{"compound": "tetragonal Pd5SiBi", "space_group": "P4/mmm", "method": "r2SCAN", "reflectance (450 nm) [%]": 56, "reflectance (550 nm) [%]": 58, "reflectance (633 nm) [%]": 61, "reflectance (650 nm) [%]": 61}
{"compound": "Ti3AuC", "space_group": "Cmcm", "method": "r2SCAN", "reflectance (450 nm) [%]": 44, "reflectance (550 nm) [%]": 50, "reflectance (633 nm) [%]": 54, "reflectance (650 nm) [%]": 55}
{"compound": "monoclinic Rh3Zn2In2", "space_group": "C2/m", "method": "r2SCAN", "reflectance (450 nm) [%]": 45, "reflectance (550 nm) [%]": 51, "reflectance (633 nm) [%]": 56, "reflectance (650 nm) [%]": 57}
{"compound": "Y2NiRhB2N2", "space_group": "P-4m2", "method": "r2SCAN", "reflectance (450 nm) [%]": 34, "reflectance (550 nm) [%]": 34, "reflectance (633 nm) [%]": 42, "reflectance (650 nm) [%]": 42}
{"compound": "trigonal Hf2Ni3AgAl2", "space_group": "P3m1", "method": "r2SCAN", "reflectance (450 nm) [%]": 48, "reflectance (550 nm) [%]": 45, "reflectance (633 nm) [%]": 41, "reflectance (650 nm) [%]": 40}
{"compound": "tetragonal Ba4PdAu", "space_group": "P4/mmm", "method": "r2SCAN", "reflectance (450 nm) [%]": 18, "reflectance (550 nm) [%]": 40, "reflectance (633 nm) [%]": 60, "reflectance (650 nm) [%]": 63}
{"compound": "CaLaIrGa", "space_group": "Amm2", "method": "r2SCAN", "reflectance (450 nm) [%]": 50, "reflectance (550 nm) [%]": 53, "reflectance (633 nm) [%]": 53, "reflectance (650 nm) [%]": 53}
{"compound": "orthorhombic WRuP", "space_group": "Pnma", "method": "r2SCAN", "reflectance (450 nm) [%]": 52, "reflectance (550 nm) [%]": 56, "reflectance (633 nm) [%]": 53, "reflectance (650 nm) [%]": 53}
{"compound": "tetragonal FeRh6Cu", "space_group": "P4/mmm", "method": "r2SCAN", "reflectance (450 nm) [%]": 73, "reflectance (550 nm) [%]": 77, "reflectance (633 nm) [%]": 78, "reflectance (650 nm) [%]": 77}
{"compound": "orthorhombic YMg4Zn2", "space_group": "Cmmm", "method": "r2SCAN", "reflectance (450 nm) [%]": 74, "reflectance (550 nm) [%]": 69, "reflectance (633 nm) [%]": 67, "reflectance (650 nm) [%]": 67}
{"compound": "tetragonal NbRh5Ga4", "space_group": "P4/mmm", "method": "r2SCAN", "reflectance (450 nm) [%]": 48, "reflectance (550 nm) [%]": 51, "reflectance (633 nm) [%]": 52, "reflectance (650 nm) [%]": 52}
{"compound": "Sr2Cu2SbAs", "space_group": "P-6m2", "method": "r2SCAN", "reflectance (450 nm) [%]": 48, "reflectance (550 nm) [%]": 51, "reflectance (633 nm) [%]": 47, "reflectance (650 nm) [%]": 46}
{"compound": "monoclinic La2Pt2Zn3", "space_group": "C2/m", "method": "r2SCAN", "reflectance (450 nm) [%]": 50, "reflectance (550 nm) [%]": 55, "reflectance (633 nm) [%]": 58, "reflectance (650 nm) [%]": 58}
{"compound": "orthorhombic V6Mo5As", "space_group": "Immm", "method": "r2SCAN", "reflectance (450 nm) [%]": 59, "reflectance (550 nm) [%]": 58, "reflectance (633 nm) [%]": 61, "reflectance (650 nm) [%]": 61}
{"compound": "cubic Ti3InO", "space_group": "Pm-3m", "method": "r2SCAN", "reflectance (450 nm) [%]": 57, "reflectance (550 nm) [%]": 54, "reflectance (633 nm) [%]": 54, "reflectance (650 nm) [%]": 55}
{"compound": "YTh3P4", "space_group": "Pm-3m", "method": "r2SCAN", "reflectance (450 nm) [%]": 30, "reflectance (550 nm) [%]": 24, "reflectance (633 nm) [%]": 19, "reflectance (650 nm) [%]": 17}
{"compound": "tetragonal Ca2PtAu3Sn4", "space_group": "P-4m2", "method": "r2SCAN", "reflectance (450 nm) [%]": 46, "reflectance (550 nm) [%]": 50, "reflectance (633 nm) [%]": 54, "reflectance (650 nm) [%]": 56}
{"compound": "LaSc4Zn5", "space_group": "P4/mmm", "method": "r2SCAN", "reflectance (450 nm) [%]": 53, "reflectance (550 nm) [%]": 52, "reflectance (633 nm) [%]": 51, "reflectance (650 nm) [%]": 52}
{"compound": "rock-salt NdSe", "space_group": "Fm-3m", "method": "r2SCAN+rVV10", "reflectance (450 nm) [%]": 7, "reflectance (550 nm) [%]": 60, "reflectance (633 nm) [%]": 79, "reflectance (650 nm) [%]": 82}
{"compound": "Nb2WMo6", "space_group": "C2/m", "method": "r2SCAN", "reflectance (450 nm) [%]": 60, "reflectance (550 nm) [%]": 59, "reflectance (633 nm) [%]": 61, "reflectance (650 nm) [%]": 61}
{"compound": "triclinic ZnGa5Al2", "space_group": "P-1", "method": "r2SCAN", "reflectance (450 nm) [%]": 93, "reflectance (550 nm) [%]": 93, "reflectance (633 nm) [%]": 93, "reflectance (650 nm) [%]": 93}
{"compound": "Nb6RhZn", "space_group": "I4/mmm", "method": "r2SCAN", "reflectance (450 nm) [%]": 60, "reflectance (550 nm) [%]": 61, "reflectance (633 nm) [%]": 63, "reflectance (650 nm) [%]": 64}
{"compound": "monoclinic Ca3RhGa3", "space_group": "C2/m", "method": "r2SCAN", "reflectance (450 nm) [%]": 51, "reflectance (550 nm) [%]": 55, "reflectance (633 nm) [%]": 56, "reflectance (650 nm) [%]": 56}
{"compound": "Y6PdSe2S3", "space_group": "C2/m", "method": "r2SCAN", "reflectance (450 nm) [%]": 23, "reflectance (550 nm) [%]": 43, "reflectance (633 nm) [%]": 57, "reflectance (650 nm) [%]": 59}
{"compound": "hexagonal MgPd3Au2", "space_group": "P-62m", "method": "r2SCAN", "reflectance (450 nm) [%]": 55, "reflectance (550 nm) [%]": 56, "reflectance (633 nm) [%]": 57, "reflectance (650 nm) [%]": 58}
{"compound": "rhombohedral Mg4Cu2Zn", "space_group": "R-3m", "method": "r2SCAN", "reflectance (450 nm) [%]": 81, "reflectance (550 nm) [%]": 80, "reflectance (633 nm) [%]": 70, "reflectance (650 nm) [%]": 69}
{"compound": "Au8Ga2Ge", "space_group": "C2/m", "method": "r2SCAN", "reflectance (450 nm) [%]": 68, "reflectance (550 nm) [%]": 74, "reflectance (633 nm) [%]": 75, "reflectance (650 nm) [%]": 76}
{"compound": "monoclinic Ca2Au2Ga3", "space_group": "C2/m", "method": "r2SCAN", "reflectance (450 nm) [%]": 64, "reflectance (550 nm) [%]": 61, "reflectance (633 nm) [%]": 67, "reflectance (650 nm) [%]": 66}
{"compound": "tetragonal Ca2MgZn3In4", "space_group": "P-4m2", "method": "r2SCAN", "reflectance (450 nm) [%]": 60, "reflectance (550 nm) [%]": 58, "reflectance (633 nm) [%]": 61, "reflectance (650 nm) [%]": 62}
{"compound": "monoclinic Sc6ZnP2Se3", "space_group": "C2/m", "method": "r2SCAN", "reflectance (450 nm) [%]": 32, "reflectance (550 nm) [%]": 30, "reflectance (633 nm) [%]": 34, "reflectance (650 nm) [%]": 35}
{"compound": "rhombohedral Sr2Pd15Bi2", "space_group": "R-3m", "method": "r2SCAN", "reflectance (450 nm) [%]": 57, "reflectance (550 nm) [%]": 60, "reflectance (633 nm) [%]": 61, "reflectance (650 nm) [%]": 62}
{"compound": "ZrAu3Zn", "space_group": "C2/m", "method": "r2SCAN", "reflectance (450 nm) [%]": 52, "reflectance (550 nm) [%]": 54, "reflectance (633 nm) [%]": 54, "reflectance (650 nm) [%]": 54}